Task: estimate the r²SCAN result for YZrCu2Sn2 in P-6m2 (remark: without LO-TO splitting).
Answer: highest optical phonon frequency at Γ 215 cm^-1

Q: What does PET-MAD-S 1.6+D3(BJ) (machine-learned potential) give for beta-V2O5 (uniaxial strain ε = +1.2% along [100])?
A: The E_strain is 0.619 meV per atom and the applied uniaxial stress (σ > 0 for tension) is 1.399 GPa.

Task: estimate the r²SCAN result for In3Al2P2As3 in R3m.
Answer: mass density 4.537 g/cm^3, mean distance to the closest neighbouring atom 2.498 angstrom, lattice constant a 4.134 angstrom, unit-cell edge length c 50.84 angstrom and As-site bond length averaged over the 4 nearest neighbours 2.546 angstrom

Task: estimate the AM05 result for SrV2PdO8 in P-3.
Answer: calculated lowest direct bandgap 1.910 eV

Task: estimate the r²SCAN result for La2AgIn3 in Cm.
Answer: density of electronic states g(E) within roughly 0.2 eV on either side of the Fermi level 0.667 states/eV per atom, intraband plasma frequency ωp (isotropic average) 2.431 eV and product of resistivity and electron mean free path, averaged over directions 29.44 10⁻¹⁶ Ω m²

Task: estimate the PBEsol result for CuAsTe in Pmn21.
Answer: electrical resistivity at 300 K 25.5 μΩ·cm

Q: What does GFN1-xTB (tight binding) give for anti-rutile Ti2N (uniaxial strain ε = +0.75% along [110]) (remark: without LO-TO splitting)?
A: The highest optical phonon frequency at Γ is 362 cm^-1.

Task: estimate the HSE06 result for Mg4SeTe3 in I-42m.
Answer: calculated electronic band gap 3.10 eV

Task: estimate the r2SCAN+D3(BJ)-ATM result for tetragonal double perovskite Sr2CdWO6 (external pressure of 6 GPa).
Answer: total (electronic + ionic) dielectric constant 22.5

Task: estimate the r²SCAN result for Rb2ZrCl2Br4 in C2/m.
Answer: mass density 3.674 g/cm^3, mean distance to the closest neighbouring atom 2.754 angstrom, lattice constant a 12.58 angstrom, b 7.543 angstrom, unit-cell edge length c 6.257 angstrom and β angle of the conventional unit cell 96.34 deg

Task: estimate the PBE0 result for ordered AlAs0.25Sb0.75 in P3m1.
Answer: calculated lowest direct bandgap 1.560 eV

Task: estimate the r²SCAN result for SnGe4Si in P3m1.
Answer: calculated electronic band gap 0.00 eV